Simulation summary

When Al4InAs4Sb (Imm2, #44) is calculated with GW (G0W0 from r2SCAN), the calculated smallest direct gap is 1.818 eV.
When ZnCdMg2O4 (P-4m2, #115) (+0.5% uniaxial strain along [001]) is calculated with optPBE-vdW, the calculated smallest direct gap is 1.405 eV.